Calculated properties

[r²SCAN on HSE06 geometries] gallium mononitride (GaN), As–vacancy defect pair (AsN–VN), charge 0, spin 1/2, about Cs symmetry, nucleus: Ga with 4 N at 1.94 to 1.95 Å, 3.2 Å from the atom with the most spin, mean of 2 alike (remark: the isotropic part lacks core polarization; in a test radical the isotropic part was over 25% off the all-electron value): isotropic hf interaction constant a of ⁶⁹Ga = 48.8 MHz, ⁶⁹Ga anisotropic hyperfine parameter b (A∥ = a + 2b) = 2.32 MHz
[HSE06] beta-gallium sesquioxide (C2/m), Ga-site vacancy (VGa), charge -1, spin 1, on the Ga site with 4 O at a mean 1.84 Å, about C2h symmetry, nucleus: Ga with 6 O at 1.93 to 2.10 Å, 3.47 Å from the atom with the most spin, mean of 2 alike (remark: the isotropic part lacks core polarization): isotropic hf interaction constant a of ⁶⁹Ga = -1.06 MHz, ⁶⁹Ga anisotropic hyperfine parameter b (A∥ = a + 2b) = 0.21 MHz